Calculated properties

| compound | case | theory | remark | adsorption energy (negative if bound) [eV] |
|---|---|---|---|---|
| SiI4 adsorbed at the bare (-111) face of monoclinic HfO2 | coverage 0.76 per nm², intact | ωB97M-V//r2SCAN+rVV10 | not checked against measurements; at best metastable, as a reacted form is lower in r2SCAN+rVV10 | -1.19 |
| RuCp2 adsorbed on graphite(0001) | coverage 0.77 per nm², intact | rev-vdW-DF2//r2SCAN+rVV10 | not checked against measurements | -0.49 |
| MoCl4 adsorbed on Mo(321) precovered with 7.2 CH3 per nm² | 1.11 nm² cell | r2SCAN+rVV10//rev-vdW-DF2 | the same calculation in rev-vdW-DF2 missed its lab check on clean surfaces; the layer rearranges into a higher form than its reference, and a lower one may exist; an adsorbed state may be short-lived; the search may have missed a lower arrangement of the layer | -3.06 |
| Ru(hfac)2(CO)2 adsorbed on Ru(0001) precovered with 15.7 Zn per nm² | 1.59 nm² cell, hfac: hexafluoroacetylacetonate | optB88-vdW//rev-vdW-DF2 | the same calculation in rev-vdW-DF2 missed its lab check on clean surfaces | -0.66 |